crystal  system  functional  remark  stable charge with the Fermi level at the VBM of amorphous In3GaZn2O8 [e]  stable charge with the Fermi level at the CBM of amorphous In3GaZn2O8 [e]
W on In's site near the interface of amorphous HfO2 on amorphous In3GaZn2O8  3.0 Å into the amorphous In3GaZn2O8 from interface 1  TASK  one site in one model; shallow levels aren't counted  3  2
In-site W with added H close to the a-Al₂O₃/a-In₃GaZn₂O₈ interface  0.3 Å into the a-In₃GaZn₂O₈ from interface 1  TASK  one site in one model; shallow levels aren't counted  4  2